CrAsTe (P213), at 600 K by r²SCAN => lattice thermal conductivity 7.3 W/(m K), isotopically pure lattice thermal conductivity 7.4 W/(m K), lattice thermal conductivity in 100 nm grains 4.4 W/(m K), lattice thermal diffusivity 3.9 mm²/s, isochoric heat capacity 1.88 MJ/(m³ K), heat capacity weighted anharmonic linewidth percent of frequency 1.1
BaSb2S4 (P21/c), at 300 K by r²SCAN+rVV10 => lattice thermal conductivity (a) 0.82 W/(m K), lattice thermal conductivity (b) 0.66 W/(m K), lattice thermal conductivity (c) 0.58 W/(m K)
rutile magnesium difluoride, T/K = 300 by r²SCAN => lattice thermal conductivity (a) 18 W/(m K), lattice thermal conductivity (b) 18 W/(m K), lattice thermal conductivity (c) 30 W/(m K) [expt.: thermal conductivity 21 W/(m K) (single crystal, in the basal plane), thermal conductivity 21 W/(m K) (rutile, single crystal, along c, 300 K)]
MnWO4 (P2/c), at 600 K by r²SCAN+U => lattice thermal conductivity 2.9 W/(m K), isotopically pure lattice thermal conductivity 2.9 W/(m K), lattice thermal conductivity in 100 nm grains 2.5 W/(m K), lattice thermal diffusivity 0.89 mm²/s, isochoric heat capacity 3.28 MJ/(m³ K), heat capacity weighted anharmonic linewidth percent of frequency 4.2
monoclinic sodium nickelate, T/K = 300 by r²SCAN+U => lattice thermal conductivity (a) 13 W/(m K), lattice thermal conductivity (b) 30 W/(m K), lattice thermal conductivity (c) 8.6 W/(m K)
Ga2CrSbO8 (Cmmm), at 600 K by r²SCAN+U => lattice thermal conductivity (a) 6.6 W/(m K), lattice thermal conductivity (b) 4.3 W/(m K), lattice thermal conductivity (c) 7.3 W/(m K)
BaCaGe (P4/nmm, tetragonal), T/K = 300 by r²SCAN => lattice thermal conductivity (a) 2.1 W/(m K), lattice thermal conductivity (b) 2.1 W/(m K), lattice thermal conductivity (c) 1.1 W/(m K)
Ba2SrBi2 (P-3m1), at 600 K by r²SCAN+rVV10 => lattice thermal conductivity (a) 0.45 W/(m K), lattice thermal conductivity (b) 0.45 W/(m K), lattice thermal conductivity (c) 0.54 W/(m K)
As2BaMgSr (Cmc21, orthorhombic), T/K = 300 by r²SCAN+rVV10 => lattice thermal conductivity (a) 3.3 W/(m K), lattice thermal conductivity (b) 1.8 W/(m K), lattice thermal conductivity (c) 2.5 W/(m K)
BaMnRhO6 (P312), at 600 K by r²SCAN => lattice thermal conductivity (a) 3.3 W/(m K), lattice thermal conductivity (b) 3.3 W/(m K), lattice thermal conductivity (c) 1.5 W/(m K)
FeMg2O6Ru (R3, rhombohedral), T/K = 600 by r²SCAN+U => lattice thermal conductivity 5.2 W/(m K), isotopically pure lattice thermal conductivity 5.2 W/(m K), lattice thermal conductivity in 100 nm grains 3.9 W/(m K), lattice thermal diffusivity 1.4 mm²/s, isochoric heat capacity 3.73 MJ/(m³ K), heat capacity weighted anharmonic linewidth percent of frequency 3.0
CaBiRuO6 (P-31c), at 600 K by r²SCAN => lattice thermal conductivity (a) 3.1 W/(m K), lattice thermal conductivity (b) 3.1 W/(m K), lattice thermal conductivity (c) 1.5 W/(m K)